## rock-salt LuS (Fm-3m)
RPBE results
remark: not checked against measurements; the phonons aren't converged
electron-phonon coupling parameter: 1.02
transport EPC constant λtr: 1.52
logarithmic average phonon frequency ω_log: 8.55 meV

## InGaZnO4 (P2/m), N on O's site next to N on O's site, Ga and Zn ordered in rows, charge +1, Ci but nearly C2h symmetry, local vibrational mode: the 3rd highest of 3 found about its light atoms
RPBE at r2SCAN's lattice results
remark: its lab check passed, but had no case like this; the defect has a further local mode, which wasn't calculated
ω_harm: 728 cm⁻¹

## gaseous Ni(acac)⁺, triplet, cation of: (acetylacetonato)nickel
ωB97X-D3(BJ) results
net Hirshfeld charge on the Ni atom: 0.82 e
net Hirshfeld charge on the acetylacetonato ligand: 0.18 e
Hirshfeld spin population ρ_spin(Ni): 1.70
Hirshfeld spin population on the acetylacetonato ligand: 0.30

## beta-Ga2O3 (C2/m), Co on Ga's site, octahedral Ga site, neutral, 1e20 defects/cm³, averaged over directions
r2SCAN + T-matrix and Boltzmann transport results
remark: this method missed its lab check
κ_lat at 300 K with the defects modeled as pure mass disorder: 18.7 W m-1 K-1
LTC at 300 K with the defect modelled solely by changes in interatomic force constants: 18.1 W m-1 K-1

## pair of neutral Sr and La atoms in vacuum, most stable electronic state found, E = 0 for the dissociated atoms
scalar-relativistic r2SCAN results
remark: not checked against measurements; r2SCAN's free La atom has a configuration that isn't the lowest in CCSD(T)
interaction energy ΔE_int at 3 Å: -0.521 eV

## AlMe2Cl adsorbed on fluorinated monoclinic ZrO2(001), with 7.5 bridging F per nm², adsorbed as the whole molecule, 0.93 per square nanometre
r2SCAN+rVV10 results
remark: not checked against measurements
E_ads (vs. ½ [AlMe2Cl]2): -1.32 eV

## Si-I, Ni_Si, charge -1, spin 1/2, about Cs symmetry, nucleus: Si with 1 Ni at 2.24 Å and 3 Si at 2.30 to 2.38 Å, 2.24 Å from the atom with the most spin
PBEsol on HSE06 geometries results
remark: not the lowest state that a search found; the ground state is unsure; the isotropic part lacks core polarization
isotropic hyperfine interaction with the ²⁹Si nucleus: 7.49 MHz
axial component b of the ²⁹Si hyperfine tensor (A∥ = a + 2b): 0.61 MHz

## amorphous oxide with a metal composition of In:Ga:Zn = 2:1:1, O atom (bonded to 3 In and 1 Zn; 3.44 Å from the defect) at an O vacancy (charge 0; the missing O was bonded to 2 In, 1 Ga and 1 Zn; nearest metals Zn at 1.4 Å, In at 2.3 Å, In at 2.4 Å, Ga at 2.4 Å and Zn at 3.5 Å)
LAK on r2SCAN geometries results
remark: such values missed their lab check; a learned potential made the glass; it may ionize in a larger cell
oxygen-17 quadrupolar coupling C_Q: 2.21 MHz